DFT results

| Formula | Space group | Theory | Mean spacing of the layers [Å] |
|---|---|---|---|
| TaSnSe₄ | P2/m | PBE+D3(BJ) | 5.901 |